## electron-induced heterolytic cleavage HOCO → C(OH)⁺ + O⁻ in the gas phase, parent molecule: hydroxyformyl radical
B2GP-PLYP-D3(BJ)//ωB97X-D3(BJ) results
remark: not checked against measurements
thermodynamic threshold (T = 0 K): 13.21 eV